Computed values

Al5NAs2P2 [R3m] / PET-OMat-S (machine-learned potential) / bulk modulus K: 82 GPa
Na2BeGeO4 [I-4], on the lattice of BeAg2GeO4 / PBEsol / bulk modulus K: 81 GPa
NiCo4RhPt2 [P4/mmm] / rVV10 / bulk modulus K: 205 GPa
InCuAu2 [Pmmn] / PET-OMAD-S (machine-learned potential) / bulk modulus K: 108 GPa
PuAl3 [Pm-3m] / LDA / bulk modulus K: 91 GPa
Ga2AsP [Pmc21] / PET-OMAD-S+D3(BJ) (machine-learned potential) / bulk modulus K: 78 GPa
TaRuW2Mo2 [I4/mmm] / PET-OMat-S (machine-learned potential) / bulk modulus K: 251 GPa
PbCa2O3 [P-3m1] / LDA / bulk modulus K: 123 GPa
GaLiRb2F6 [Fm-3m], on the lattice of K2LiGaF6 / PET-MAD-S 1.6 (machine-learned potential) / bulk modulus K: 77 GPa
vacancy-ordered double perovskite Rb2PdBr6 [Fm-3m] / rev-vdW-DF2 / bulk modulus K: 17 GPa
IrCr [P4/mmm], on the lattice of VIr / MACE-MPA-0 (machine-learned potential) / bulk modulus K: 186 GPa
RhTiLiGe [F-43m], on the lattice of LiHfRhGe / r2SCAN / bulk modulus K: 101 GPa
B3AlP3As [Pmm2] / GFN1-xTB (tight binding) / bulk modulus K: 127 GPa
GeBiSe [C2/m] / PET-MAD-S 1.6+D3(BJ) (machine-learned potential) / bulk modulus K: 21 GPa
CaSiOSe2 [P212121] / SevenNet-0 (machine-learned potential) / bulk modulus K: 28 GPa
GaFe5 [P4/mmm], on the lattice of Fe5Si / PBEsol (remark: doubtful: it relaxed to a cell whose proportions differ from the given one's by over 8%) / bulk modulus K: 219 GPa
HgZn5SSe5 [R3] / PET-MAD-S 1.6 (machine-learned potential) / bulk modulus K: 60 GPa
AlIrZrCa [F-43m] / WC / bulk modulus K: 127 GPa
Ge2HfSiO8 [Pmmm] / PBEsol / bulk modulus K: 243 GPa
Nb2CaO6 [C2/m] / MACE-MPA-0 (machine-learned potential) / bulk modulus K: 90 GPa
SnInLaCa [Amm2] / r2SCAN / bulk modulus K: 47 GPa
Mo5Ta3 [Imm2] / PBEsol / bulk modulus K: 255 GPa
Cu4KRbCl4I2 [Pm] / PET-MAD-S 1.6 (machine-learned potential) / bulk modulus K: 16 GPa
Sn2Au3Co3 [P-4m2] / MACE-MPA-0 (machine-learned potential) / bulk modulus K: 130 GPa
Cd2Mn [P4/mmm], on the lattice of MnAl2 / PET-OMat-S (machine-learned potential) / bulk modulus K: 279 GPa
Co5Ni6Al [Immm] / r2SCAN / bulk modulus K: 207 GPa
Ag8Ga [I4/mmm] / MACE-MPA-0 (machine-learned potential) / bulk modulus K: 77 GPa
Ir7Sb [Fm-3m] / GFN1-xTB (tight binding) / bulk modulus K: 217 GPa
GaFeV [I4mm] / PBEsol / bulk modulus K: 202 GPa
InAu4Mn3 [I4/mmm] / MACE-MPA-0 (machine-learned potential) (remark: not the ground state) / bulk modulus K: 103 GPa
Al4Mo3 [I4/mmm], on the lattice of Fe3Al4 / PBEsol / bulk modulus K: 340 GPa
Rb2Sn2PBi [P3m1] / SevenNet-l3i5 (machine-learned potential) / bulk modulus K: 16 GPa